Calculated properties

r2SCAN+rVV10 gives a slab model of the tetragonal Hf0.5Zr0.5O2 (001) surface (P42/nmc, free-standing, 6 cation layers) (indexed on a 3.6 × 3.6 × 5.2 Å cell, Hf and Zr in alternate planes, at +3% biaxial strain, bare, held to its symmetry) (remark: not checked against measurements; keeps its phase only while its symmetry is held) a mean nearest-neighbor cation–anion distance in cation layer 1 from the surface (two-face average) of 2.071 Å, a mean nearest-neighbor cation–anion distance in cation layer 2 from the surface (two-face average) of 2.123 Å and a mean nearest-neighbor cation–anion distance in cation layer 3 from the surface (two-face average) of 2.147 Å. r2SCAN+rVV10 predicts that a free-standing (10-10)-cut membrane of corundum-structured Al2O3 (R-3c) comprising 12 cationic layers (indexed on a 4.8 × 4.8 × 13.0 Å cell, bare) (remark: not checked against measurements) has a mean nearest-neighbor cation–anion distance in cation layer 1 from the surface (two-face average) of 1.806 Å, a mean nearest-neighbor cation–anion distance in cation layer 2 from the surface (two-face average) of 1.876 Å, a mean nearest-neighbor cation–anion distance in cation layer 3 from the surface (two-face average) of 1.889 Å, a mean nearest-neighbor cation–anion distance in cation layer 4 from the surface (two-face average) of 1.897 Å, a mean nearest-neighbor cation–anion distance in cation layer 5 from the surface (two-face average) of 1.901 Å and a mean nearest-neighbor cation–anion distance in cation layer 6 from the surface (two-face average) of 1.898 Å.